Computed values

DFT (PBEsol) gives orthorhombic IrTi [No. 51] (remark: without LO-TO splitting) a highest zone-center phonon frequency of 267 cm⁻¹.
DFT (PBEsol) gives tetragonal ZnMgLa2N [No. 123] (under an applied pressure of 4.5 GPa) (remark: without LO-TO splitting) a highest zone-center phonon frequency of 604 cm⁻¹.